Simulation summary

With DFT-r2SCAN, we obtain for BaAg₃Sn in Imma a Ba 5d projected DOS at the Fermi level (states/eV per Ba atom) of 0.61, an Ag 4d projected DOS at the Fermi level (states/eV per Ag atom) of 0.039, a Sn 5s projected DOS at the Fermi level (states/eV per Sn atom) of 0.065 and a Sn 5p projected DOS at the Fermi level (states/eV per Sn atom) of 0.41. Calculations on Sr₃ZnTa₂O₉ in P3̄m1 with r2SCAN shifted to the HSE06 gap yield an ordinary index n_o at 589 nm (E ⊥ c) of 2.04 and an index of refraction along c at a wavelength of 589 nm of 2.03. With r2SCAN with spin–orbit coupling, we obtain for CaSnS₂ in Pmn2₁ a VB spin splitting of 1 meV and a spin splitting of the conduction band of 50 meV. Calculations on Cs₃AgMg₂Cl₈ in P3̄m1 with r2SCAN+rVV10 yield an energy offset between the first and second valence bands of 0.00 eV. Calculations on La₃Ag₂Al₄ in C2/m with DFT-r2SCAN yield a first-neighbor distance r(Al–Al) of 2.69 angstrom, a shortest Ag–Al bond length of 2.75 angstrom and a shortest La–Al bond length of 3.14 angstrom. With DFT-HSE06, we obtain for Li₃Ni(AsO₄)(CO₃) in P2₁/m a calculated band-gap energy of 5.5 eV. Calculations on C13H14N4O5 in P-1 with r2SCAN+rVV10 yield a C 2p orbital occupancy per atom of 2.8, a band center ε_2p − E_VBM of occupied C states of -5.28 eV, a H 1s orbital occupancy per atom of 0.7, a band center ε_1s − E_VBM of occupied H states of -5.94 eV, an O 2p orbital occupancy per atom of 4.5 and a band center ε_2p − E_VBM of occupied O states of -3.44 eV. Calculations on TaGa₂ in I4₁/amd with DFT-r2SCAN yield a ρλ along the worst axis of 44.7 ×10⁻¹⁶ Ω m². With DFT-HSE06, we obtain for Li₄MgGe₂S₇ in Cc a calculated minimum direct band gap of 3.96 eV and a calculated SOC-corrected band gap of 3.83 eV. In the lab, Li4MgGe2S7 (monoclinic) shows a band gap of 4.12 eV. With DFT-r2SCAN, we obtain for CaAu3Al7 in R-3c a calculated band-gap energy of 0.0 eV. Calculations on RbYMgTe₃ in Cmcm with r2SCAN+rVV10 shifted to the HSE06 gap yield a n_∞ of 2.42, a high-frequency dielectric constant of 5.87, a refractive index n (λ = 589 nm) of 2.66, a birefringence in the long-wavelength limit of 0.125, a 589 nm birefringence of 0.234 and a direct-transition absorption onset at α = 1 × 10⁴ cm⁻¹ of 2.55 eV. With r2SCAN+rVV10, we obtain for Rb2RhCl6 in Fm-3m a magnetisation μ_0M of 0.050 T and a spin polarisation at the Fermi level of -100 %. With DFT-r2SCAN, we obtain for BaBi2F8 in C2/m an energy offset between the first and second valence bands of 0.33 eV. Calculations on PbMnSn₂Cl₈ in P1̄ with DFT-HSE06 yield a calculated minimum direct band gap of 3.84 eV and a calculated SOC-corrected band gap of 3.26 eV. Calculations on VMnRuGe in F4̄3m with DFT-r2SCAN yield a wavelength of the dip in R(λ) of 440 nm and a reflectance at the dip of 54 %. With DFT-HSE06, we obtain for CaReBr6 in R-3 a calculated band-gap energy of 2.5 eV. With DFT-r2SCAN, we obtain for Ba₈Zn₂Ga in C2/m an E_f of -0.1 eV per atom. Calculations on SrP₄ in P2₁/c with r2SCAN+rVV10 yield an effective mass of electrons of 0.81 m_0. With DFT-r2SCAN, we obtain for Ag10Ge4O13 in P-1 an O 2p orbital occupancy per atom of 5.0 and a band center ε_2p − E_VBM of occupied O states of -3.79 eV. Calculations on K₃FeO₄ in Pnma with r2SCAN+U shifted to the HSE06 gap yield a real part of the refractive index for E ∥ a at 589 nm of 1.89, a refractive index at 589 nm for light polarized along b of 2.44 and an index of refraction along c at a wavelength of 589 nm of 1.93. With DFT-r2SCAN, we obtain for Mg3Zn2Ga3 in Cmcm an interband ε_2 at 0.5 eV of 96, an interband ε_2 at 0.75 eV of 64, an interband ε_2 at 1 eV of 48, an interband ε_2 at 1.25 eV of 48, an interband ε_2 at 1.5 eV of 41 and an interband ε_2 at 2 eV of 29. With r2SCAN+rVV10, we obtain for Y4C2Se in R-3m an interband ε_2 at 0.5 eV of 27, an interband ε_2 at 0.75 eV of 13, an interband ε_2 at 1 eV of 5.3, an interband ε_2 at 1.25 eV of 3.1, an interband ε_2 at 1.5 eV of 3.7 and an interband ε_2 at 2 eV of 7.4. Calculations on ScZr₂Ir₄Zn in R3̄m with DFT-r2SCAN yield a shortest Zr–Ir bond length of 2.73 angstrom, a shortest Sc–Ir bond length of 2.74 angstrom and a shortest Ir–Zn bond length of 2.79 angstrom. Calculations on Sc₈BiSb₅ in I4̄ with DFT-r2SCAN yield a Bi local moment of -0.05 μ_B.